| Compound | Space group | Case | Theory | Remark | Result |
|---|---|---|---|---|---|
| LaEu2Al6Ge6 | P-31m | - | GGA-PBEsol | - | D_calc 5.340 g/cm³; ⟨d_NN⟩ 2.640 Å; cell length a 7.329 Å; c lattice constant 6.956 Å; mean interatomic distance between europium and its 6 nearest neighbouring atoms 3.045 Å; mean interatomic distance between lanthanum and its 6 nearest neighbouring atoms 3.058 Å |
| In2Ni4Sr | I4/mcm | - | BEEF-vdW | - | electronic density of states near the Fermi level (within about 0.4 eV) 0.882 states/eV per atom |
| ordered Hf0.25Zr0.75N | P-6m2 | V_N^0 center (next to 6 Zr), periodic cell with 32 atoms | OFR2 | - | electronic density of states near the Fermi level (within about 0.4 eV) 0.314 states/eV per atom |
| TlSe-type InGaSe2 | I4/mcm | (100) surface, 8.1 Å film | HSE06 | - | work function φ 5.16 eV |
| ordered Ga0.25Al0.75Sb | I-42m | Bi_Sb center, 1/20 substitution | optB86b-vdW | doubtful: it includes the strain energy of another functional's geometry | energy of substitution 0.46 eV |
| AgTiF6 | P-1 | V_Ag^0 center, periodic cell with 32 atoms | HSE06 | doubtful: the run may have ended in a false, metastable or unconverged electronic or spin state | calculated HOMO-LUMO gap 0.000 eV |
| Pb4AsSbBr2 | P2/m | - | r²SCAN | - | cell length a 7.754 Å; unit-cell edge length b 4.482 Å; c lattice constant 7.923 Å |
| AlGaCuHf | Pmmm | - | HSE06 | - | electronic density of states near the Fermi level (within about 0.4 eV) 0.262 states/eV per atom |
| Pd2Pt7NiCo2 | I4mm | - | GGA-PBEsol | - | electronic density of states near the Fermi level (within about 0.4 eV) 1.370 states/eV per atom; spin polarisation in the vicinity of the Fermi level -21.38 %; maximum site-projected spin moment 1.966 μ_B |
| YAcSr2O4I2 | Amm2 | - | r²SCAN | - | bulk modulus 39 GPa |
| PtVSe4 | - | P_Se center (site 3 of 4) in a sheet, 12.5% P doping | PBEsol+SOC | - | total spin magnetic moment of the cell 1.003 μ_B; maximum site-projected spin moment 0.575 μ_B; highest atom-resolved orbital moment m_L in absolute value 0.006 μ_B |
| Sn5MnV2Si | C2 | - | GGA-PBEsol | - | mean atomic volume 18.1 A^3/atom |
| Pt3TaCa2Si4 | P-4m2 | V_Si^0 center (site 1 of 3), supercell size: 40 atoms, reference: pure elements | r²SCAN | - | formation energy 1.18 eV |
| Ti3Si5C8 | Cm | Ge_Si center (site 5 of 5), 1/10 substitution | GGA-PBEsol | - | energy of substitution 1.36 eV |
| Pt3MnY2Si4 | P-4m2 | Si_Pt^0 center (4-fold site), supercell size: 30 atoms, reference: pure elements | mBEEF | doubtful: it includes the strain energy of another functional's geometry | formation energy 0.39 eV |
| AgSn2As3 | Cc | - | B3LYP | - | mean atomic volume 29.4 A^3/atom |
| RhPd3Y2Ge4 | C222 | Ni_Pd center (4-fold site), 1/9 substitution | GGA-PBEsol | doubtful: it relaxed to a cell whose proportions differ from the given one's by over 8% | energy of substitution 0.39 eV |
| monoclinic VInO4 | C2/m | - | DD-r²SCANH | - | calculated largest gap near E_F 5.858 eV; calculated HOMO-LUMO gap 5.858 eV |
| HgCd2O3 | R-3m | Tl_Cd center, 1/8 substitution | N12 | - | calculated HOMO-LUMO gap 0.000 eV |
| Mo2BC | Cmcm | - | SOGGA11 | - | electronic density of states near the Fermi level (within about 0.4 eV) 0.383 states/eV per atom |
| ZnBaGe | - | (11-20) thin film, ca. 9 Å thick | r²SCAN-L | - | IP 2.96 eV |
| Al4Ga4N7P | Cm | V_N^0 center (site 4 of 7), supercell size: 32 atoms, reference: pure elements | LDA | doubtful: it includes the strain energy of another functional's geometry | formation energy 4.09 eV |
| AlGaInAs3 | C2 | Ga_As^0 center (next to 2 Al, 1 Ga and 1 In), supercell size: 36 atoms, reference: pure elements | HSE06 | doubtful: it includes the strain energy of another functional's geometry | formation energy 2.98 eV |
| CaSr8(101) surface | I4/mmm | d_slab = 10.6 Å | GGA-PBEsol | - | surface formation energy 0.46 J m-2 |
| Pt2Sc | Fddd | Zn_Pt center (next to 6 Pt and 6 Sc), 1/16 substitution | MACE-MPA-0 (machine-learned potential) | - | energy of substitution 1.00 eV |
| Al6Ga2Fe(10-10) surface | P-62m | d_slab = 18.2 Å | r²SCAN | - | work function φ 4.24 eV |
| HfGe2 | P3212 | - | BEEF-vdW | - | electronic density of states near the Fermi level (within about 0.4 eV) 0.371 states/eV per atom |
| TaNb2WS8 | Imm2 | neutral Nb vacancy, 24-atom cell, from the pure elements | LDA | doubtful: it includes the strain energy of another functional's geometry | formation energy 5.98 eV |
| ordered Cs0.5Rb0.5C | Pnma | V_C^0 center, periodic cell with 32 atoms | r²SCAN | doubtful | maximum site-projected spin moment 1.582 μ_B |
| PtK2 | Fm-3m | - | r²SCAN | - | calculated energy gap 1.57 eV |
| Sn2Ge7C3 | Cm | - | r²SCAN | - | cell length a 16.32 Å; unit-cell edge length b 3.735 Å; c lattice constant 7.461 Å |
| HfTiMoPd | P4mm | - | GGA-PBEsol | without LO-TO splitting | highest optical phonon frequency at Γ 279 cm-1 |